Compound; Symmetry; Theory; Energy of formation [eV per atom]
IrAsTe; Pmn21; vdW-DF2; -0.28
Ni2CuSn; P4/mmm; OFR2; -0.11